According to r2SCAN+rVV10, the ligand transfer F* + SiCl(CH3)3 → Cl* + SiF(CH3)3, which hands Cl to a top Sc atom (originally bonded to 5 F) on fivefold site on the (100) surface of ScF3 (1.62 nm² surface cell) has a length of the new Cl-Sc bond in the product of 2.66 Å.